Computed values

formula	case	functional	remark	result
solid Hf(C9H20N3)2Cl2 (C9H20N3 has SMILES CCN=C([N-]C(C)(C)C)N(C)C)	hypothetical P21/c molecular crystal with the packing of its Zr counterpart, primitive cell with Z = 4, disorder represented by an ordered model	rev-vdW-DF2	this method missed its lab check on differences between like compounds; this functional's sublimation energies depend on the pseudopotentials	sublimation energy at 0 K without ZPE 162.8 kJ mol⁻¹; sublimation enthalpy at 298 K from the static energy with a −2RT correction 157.9 kJ mol⁻¹; energy cost of breaking up the lattice into free molecules without geometry relaxation 172.1 kJ mol⁻¹; molecular relaxation energy (gas-phase minimum minus isolated molecule at its crystal geometry) -9.3 kJ mol⁻¹
amorphous oxide of In and Ga in the atomic ratio 2:1	O atom (bonded to 4 In; 3.37 Å from the defect) at an O vacancy holding one H (charge +1; as H on metal; the missing O was bonded to 3 In and 1 Ga; nearest metals In at 2.2 Å, In at 2.2 Å, In at 2.2 Å, Ga at 2.3 Å and Ga at 4.0 Å)	r²SCAN	not checked against measurements; a learned potential made the glass; without the cell's charged background, about 0.2 eV higher per unit of positive charge; with the core hole its sign may differ	O 1s BE shift (initial state only) vs. mean O BE of the defect-free film -0.01 eV; O 1s BE shift (initial state only, same atom, defective minus pristine) 0.10 eV
wurtzite ZnO	complex of a Na dopant on a Zn site and a Cu dopant on a Zn site (Na_Zn–Cu_Zn), charge 0, spin 1, about Cs symmetry, nucleus: Zn with 4 O at 1.96 to 1.97 Å, 3.25 Å from the atom with the most spin, mean of 2 alike	DD-PBE0 on HSE06 geometries	-	CQ(⁶⁷Zn) 6.86 MHz; Voronoi atomic spin population ρ 0.005 electrons
clean m-HfO2(-111)	reaction BCl3 → BCl2* + Cl* (dissociative adsorption), lateral cell size 1.31 nm²	r²SCAN+rVV10	-	TS bond length of the new B-O bond 1.35 Å; TS bond length of the new Cl-Hf bond 2.56 Å; saddle-point distance R(B···Cl) of the bond broken in the reaction 2.43 Å
amorphous HfO2/amorphous In2O3 heterostructure	O atom (bonded to 1 H at 0.97 Å and 2 In at 2.10 to 2.22 Å; bonded to the added H; 5.8 Å into the amorphous In2O3 from the interface) at an O vacancy with added 2 H (charge +4; 5.2 Å into the amorphous In2O3 from the interface) in a stack	r²SCAN ΔSCF on HSE06 geometries	atoms' shifts narrowly missed their lab check; one small model of the interface; includes a wider rearrangement of the stack; an unsure alignment; the passivant doesn't stay bonded at the defect	O 1s BE shift vs. the same atom without the defect 1.71 eV
a-In–Ga–Zn–O with cation ratio In:Ga:Zn = 10:1:1	O atom (bonded to 4 In at 2.12 to 2.27 Å), quenched structure 5, no defects	HSE06 on r²SCAN geometries	such values missed their lab check; a learned potential made the glass; the sign means little, as η is near 1	¹⁷O QCC (C_Q) 3.30 MHz
a-In–Ga–Zn–O with cation ratio In:Ga:Zn = 1:3:6	Zn atom (bonded to 5 O; 2.66 Å from the defect) at an O vacancy holding one H (charge +1; as H on metal; the missing O was bonded to 1 Ga and 3 Zn; nearest metals Zn at 1.6 Å, Ga at 2.3 Å, Zn at 2.5 Å, Ga at 3.0 Å and Zn at 3.2 Å)	r²SCAN	not checked against measurements; a learned potential made the glass; without the cell's charged background, about 0.2 eV higher per unit of positive charge; with the core hole its sign may differ	Zn 1s BE shift (initial state only) vs. mean Zn BE of the defect-free film 0.22 eV; Zn 1s BE shift (initial state only, same atom, defective minus pristine) 0.05 eV
SiF2CH3 adsorbed on the Si/Ti-terminated Ti5Si3(0001) surface	-	RPBE//rev-vdW-DF2	the same calculation in rev-vdW-DF2 missed its lab check; the program warned about an electronic state	energy of formation from CH4(g), SiH4(g), HF(g) and H2(g) -2.95 eV